Calculated properties

According to r2SCAN+rVV10, the reaction Si-C + H2 → Si-H + H-C of one molecule with one Si-C bond in SiOCN glass (H atomic fraction 11%, model stoichiometry Si₄₀O₄₀N₁₈C₁₀H₁₄) (at one 1.83 Å bond picked as typical, with the attacked Si bonded to 1 O, 1 N and 2 C, and the leaving C to 4 Si at angles of 105°, 107° and 117° to the bond) (remark: barely checked against measurements; the glass is a bond-switching model; other bonds change too; probably about 0.2 eV too low, to judge by coupled cluster on molecules) has a TS energy (relative to the isolated molecule and bare glass) of 3.12 eV and an activation barrier ΔE‡ referenced to the molecule's most stable precursor state at the bond of 3.26 eV.
At the ωB97M-V//r2SCAN+rVV10 level, the reaction O-[C4H12NSi]* + HfCpCl3 → O-Hf(C5H5)Cl2* + [C4H12NSi]Cl (HfCpCl3 = trichloro(cyclopentadienyl)hafnium) at a full inhibitor layer of bis(dimethylamino)dimethylsilane (bound by SiMe2(NMe2)2 + H* → SiC4H12N* + C2H7N; 2.1 per nm²) on amorphous SiO2 with 4.1 OH per nm² (1.45 nm² cell) (remark: not checked against measurements; one patch of a glass that a learned potential made; the slab has a lower form) shows a ΔETS (vs. separated reactants) of 1.21 eV, an activation barrier from the adsorbed state of 2.08 eV, a final-state energy with products adsorbed, relative to reactants at infinite separation of 0.57 eV and a ΔE_rxn (separated reactants → separated products) of 0.14 eV.
According to rev-vdW-DF2//r2SCAN+rVV10, the reaction [C4H10O3P]H* + Hf(MeCp)2Me(OMe) → [C4H10O3P]Hf(MeCp)2(OMe)* + CH4 (Hf(MeCp)2Me(OMe) = methoxo(methyl)bis(methylcyclopentadienyl)hafnium) at a full inhibitor layer of butylphosphonic acid (bound by BuPO3H2 → PC4H10O3* + ½ H2; 5.4 per nm²) on bare W(110) (1.48 nm² cell) (remark: not checked against measurements; from a constrained structure, not a true saddle) has a ΔETS (vs. separated reactants) of 4.91 eV and an activation barrier from the adsorbed state of 5.46 eV.
According to optB88-vdW//r2SCAN+rVV10, the reaction N-H* + Ru(EtCp)2 → N-Ru(EtCp)* + EtCpH (Ru(EtCp)2 = bis(ethylcyclopentadienyl)ruthenium) at a full inhibitor layer of dichlorodimethylsilane (bound by SiMe2Cl2 + H* → SiC2H6Cl* + HCl; 2.6 per nm²), less one molecule per cell, on a-Si₃N₄ surface bearing 4.3 NH₂ groups and 4.3 NH groups per nm² (1.16 nm² periodic slab model) (remark: not checked against measurements; its edge-sharing tetrahedra may be unusually reactive; one patch of a glass that a learned potential made; the slab has a lower form) has a ΔETS (vs. separated reactants) of 1.53 eV, an activation barrier from the adsorbed state of 2.67 eV, a ΔETS, inhibited minus uninhibited surface, each at its best site of 0.24 eV, a final-state energy with products adsorbed, relative to reactants at infinite separation of 0.46 eV and a ΔE_rxn (separated reactants → separated products) of 1.68 eV.
According to r2SCAN+rVV10, the reaction [C6H13S]* + Mo(CO)6 → [C6H13S]Mo(CO)5* + CO at a full inhibitor layer of hexanethiol (bound by HexSH + OH* → C6H13S* + H2O; 4.5 per nm²), less one molecule per cell, on amorphous Al₂O₃ with 7.2 OH/nm² (1.11 nm² periodic slab model) (remark: not checked against measurements; one patch of a glass that a learned potential made; the slab has a lower form) has a ΔETS (vs. separated reactants) of 1.82 eV, an activation barrier from the adsorbed state of 2.37 eV, a final-state energy with products adsorbed, relative to reactants at infinite separation of 0.91 eV and a ΔE_rxn (separated reactants → separated products) of 0.91 eV.
According to r2SCAN+rVV10, the reaction Hf(MeCp)2Me(OMe) → C14H19HfO* + H* (by C-H scission; Hf(MeCp)2Me(OMe) = methoxo(methyl)bis(methylcyclopentadienyl)hafnium) at a full inhibitor layer of pyridine (bound by pyridine → pyridine*; 2.5 per nm²), less one molecule per cell, on bare Ru(0001) (1.57 nm² cell) (remark: not checked against measurements; an unconfirmed saddle) has a ΔETS (vs. separated reactants) of -1.28 eV, an activation barrier from the adsorbed state of 0.25 eV and a ΔETS, inhibited minus uninhibited surface, each at its best site of 1.05 eV.
According to rev-vdW-DF2//r2SCAN+rVV10, the reaction O-H* + Hf(NEtMe)4 → O-Hf(NEtMe)3* + HNEtMe (Hf(NEtMe)4 = tetrakis(ethylmethylamido)hafnium) at a full inhibitor layer of acetic acid (bound by AcOH + OH* → C2H3O2* + H2O; 6.7 per nm²), less one molecule per cell, on amorphous HfO₂ with 6.7 OH/nm² (1.19 nm² periodic slab model) (remark: not checked against measurements; a surface atom is drawn up, over an unknown barrier; from a constrained structure, not a true saddle; one patch of a glass that a learned potential made; the true top may be higher) has a ΔETS (vs. separated reactants) of 0.28 eV and a ΔETS, inhibited minus uninhibited surface, each at its best site of 2.04 eV.
According to r2SCAN+rVV10, the reaction MoCl5 → MoCl4* + Cl* at a full inhibitor layer of trichloro(propyl)silane (bound by Si(nPr)Cl3 → SiC3H7Cl2* + Cl*; 1.7 per nm²), less one molecule per cell, on bare TiN(100) (1.78 nm² cell) (remark: not checked against measurements; an unconfirmed saddle; its electronic state is in doubt) has a ΔETS (vs. separated reactants) of -4.79 eV, an activation barrier from the adsorbed state of 0.98 eV and a ΔETS, inhibited minus uninhibited surface, each at its best site of 0.84 eV.